| Formula | Symmetry | Case | Functional | Remark | Result |
|---|---|---|---|---|---|
| YSc$_4$GaN$_6$ | P2/m | - | DFT-r2SCAN | - | lattice constant a 5.564 Å; lattice constant b 3.207 Å; lattice constant c 7.893 Å |
| LaY$_3$Te$_4$ | Cmmm | - | v2-sregTM | - | density of states within about 0.4 eV of the Fermi level 0.622 states/eV per atom |
| MgTi$_4$InN$_2$ | P$\bar{6}$m2 | (11$\bar{2}$0) slab, 7.6 Å slab | DFT-PBEsol | - | surface energy 2.06 J/m2 |
| ScHfZn$_2$ | P4/mmm | neutral vacancy on the Sc sublattice, 32-atom supercell, referenced to the pure elements | DFT-HSE06 | doubtful: it includes the strain energy of another functional's geometry | formation energy 2.34 eV |
| Ca2Au2Mg3ZnGa2 | C2 | - | DFT-r2SCAN | - | bulk modulus 59 GPa |
| hafnium digermanide (HfGe$_2$) | C2/c | Sb-for-Ge substitution (8-fold site), 1-in-20 replacement | DFT-r2SCAN | - | density of states within about 0.4 eV of the Fermi level 0.309 states/eV per atom |
| Cu2ZnO4 | R3m | neutral O vacancy (site 1 of 4), 28-atom cell | DFT-PBEsol | - | density of states within about 0.4 eV of the Fermi level 0.654 states/eV per atom |
| ordered TaW$_{0.2}$Mo$_{0.8}$ | P4/mmm | (110) slab, 4.5 Å slab | DFT-r2SCAN | - | work function 4.62 eV |
| ordered Hf$_{0.5}$Zr$_{0.5}$VS$_4$ | C2/m | isolated sheet, 1L nanosheet | r²SCAN+D3(BJ) | - | net magnetic moment 0.17 μB/atom |
| Hf2Ge | I4/mcm | Zn substituting for Ge, 1 in 8 | DFT-r2SCAN | - | lattice constant a 6.614 Å; lattice constant c 5.275 Å; mean distance from the doped site to its 10 nearest neighbours 2.782 Å; change in volume per atom 0.186 % |
| LaCoGe$_2$ | - | slab model of the (001) surface, ~8 Å thick, outermost Co replaced by Ni | DFT-HSE06 | - | work function 3.96 eV |
| alpha-Sr$_2$VO$_4$ | - | - | v2-sregTM | - | density of states within about 0.4 eV of the Fermi level 0.282 states/eV per atom; spin polarisation near the Fermi level 88.99 %; largest spin moment on one atom 0.917 μB |